First-principles data

Calculations on CuAu-I AlGaAs2 ((110) plane strained biaxially by -1.5%) with GW (G0W0 from LDA) yield a calculated bandgap energy of 1.35 eV. With rev-vdW-DF2, we obtain for SnGeSe2 (Pmc2_1) a unit cell dimension a of 4.025 Å, a unit-cell edge length b of 4.466 Å, a c of 11.32 Å, a density of 5.702 g/cm3 and a mean NN distance of 2.635 Å. Calculations on InGaN2 (P3m1) (-0.5% uniaxial strain along [0001]) with DFT-PBEsol (remark: doubtful: the gap is so narrow that the bands may be inverted) yield a hole effective mass (harmonic mean over directions) of 0.144 mₑ. Calculations on Na2Mn2AsSb (P4mm) with DFT-PBEsol (remark: doubtful: the gap is so narrow that the bands may be inverted) yield a hole effective mass (harmonic mean over directions) of 0.419 mₑ. Measurements on unstrained KTa0.5Nb0.5O3 (alloy) find a band gap of 3.6 eV. Calculations on K2TaNbO6 (Pm) ((001) plane strained biaxially by -1.5%) with optB88-vdW yield a calculated bandgap energy of 1.83 eV. With GFN1-xTB (tight binding), we obtain for NbRu3O8 (Cmmm) an incompressibility of 150 GPa. With DFT-PBE, we obtain for K2PtC2 (P-3m1) (uniaxial [11-20] strain of +3%, laterally clamped) a softest optical mode frequency at q = 0 (negative if unstable) of 48.63 cm^-1. With WC, we obtain for FeCo2Te4 (C2/m) (at 10 GPa) a density of states within about 0.2 eV of the Fermi energy of 0.671 states/eV per atom, a spin polarization ratio near the Fermi energy of 0.29 % and a largest local magnetic moment (spin contribution) of 0.455 μ_B. With DFT-PBEsol, we obtain for WMo (Cmme) a cell volume per atom of 15.5 A^3/atom. Experiment gives unstrained BAs (F-43m) a smallest direct gap of 4.12 eV (298 K, ellipsometry). With DFT-PBEsol, we obtain for wurtzite BAs (P6_3mc) ((0001) plane strained biaxially by -2%) a calculated lowest direct bandgap of 2.491 eV. Calculations on YScAlN3 (P3m1) with DFT-PBE yield a softest optical mode frequency at q = 0 (negative if unstable) of 139.3 cm^-1, a mean high-frequency relative permittivity of 9.364 and an isotropically averaged refractive index n(λ → ∞) of 3.060. When Ni (Fm-3m) is measured, the ordered moment is 0.6 μB (fcc, for Ni, 0 K, neutron diffraction). With revPBE, we obtain for Ni a density of states within about 0.2 eV of the Fermi energy of 1.586 states/eV per atom, a ⟨vF⟩ of 2.940 10⁵ m/s, a spin polarization ratio near the Fermi energy of -78.66 % and a largest local magnetic moment (spin contribution) of 0.653 μ_B. Calculations on Y2O2Se (P-3m1) with GW (G0W0 from PBE) yield a calculated lowest direct bandgap of 3.674 eV. Calculations on Ga5AlN6 (R3) (-2.4% biaxial strain in the (0001) plane, other dimensions held) with DFT (r2SCAN) yield a hole effective mass (harmonic mean over directions) of 0.567 mₑ and a mean in-plane stress σ∥ (positive = tensile) of -13.36 GPa. Calculations on rocksalt InN ((001) in-plane biaxial strain of -2.25%, no out-of-plane cell relaxation) with MS2 yield a strain energy per atom of 24.67 meV per atom and a mean in-plane stress σ∥ (positive = tensile) of -12.98 GPa. Calculations on Ge2SbGaTe5 (P3m1) ((0001) in-plane biaxial strain of -4.5%, no out-of-plane cell relaxation) with DFT (LDA) (remark: doubtful) yield a density of states within about 0.2 eV of the Fermi energy of 0.344 states/eV per atom.